{"compound": "ZrTi₄V₂N₇", "space_group": "#160", "system": "-1% (0001) biaxial strain", "method": "PBE", "atomic volume [Å3/atom]": 9.6}
{"compound": "TaTiSi", "space_group": "#153", "method": "PET-OMat-S (machine-learned potential)", "formation energy [eV per atom]": -0.41}